According to EAM (force field), CuPt (P4/nmm, #129) has a wavenumber of the lowest-lying optical phonon at the Brillouin zone centre (negative if imaginary) of 88.38 cm-1.

At the r²SCAN level, NaLi3Sr2O4 (Cm) shows a static dielectric constant of 11.5.

At the OFR2 level, ZrAgSn (F-43m) shows a ΔH_f of -0.12 eV atom⁻¹.

At the r²SCAN level, Ta₃P₅ (Cmcm, #63) (+3% biaxial strain in the (010) plane) shows a wavenumber of the lowest-lying optical phonon at the Brillouin zone centre (negative if imaginary) of -54.54 cm-1.

According to optB88-vdW, manganese copper nitride (P4̄m2, #115) has a net magnetic moment μ of 0.00 μB per atom.

At the r2SCAN+SOC level, NiAs-type ScTe (P63/mmc) shows a volume per atom of 25.7 A^3/atom.

According to PET-OMat-S (machine-learned potential), ordered In₀.₇₅Ga₀.₂₅Sb (R3m, #160) has a volume per atom of 35.0 A^3/atom.

At the RS-DDH level, Sr5MgO6 (C2/m) (+3% biaxial strain in the (100) plane) shows a calculated smallest direct gap of 5.636 eV.

At the r²SCAN level, Ba₂YAgO₄ (P4/mmm, #123) (remark: without LO-TO splitting) shows a highest optical phonon frequency at Γ of 633 cm-1.

According to LDA, YSeO (Cmce) (remark: doubtful: it includes the strain energy of another functional's geometry) has a ΔH_f of -2.80 eV atom⁻¹.

At the PBEsol level, Zr4GeSn3 (P-43m) shows a wavenumber of the lowest-lying optical phonon at the Brillouin zone centre (negative if imaginary) of -42.06 cm-1.

At the HSE06 level, Ti₄ZnC₂Sb (P6̄m2, #187) shows a density of states within about 0.2 eV of the Fermi energy of 0.393 states/eV per atom.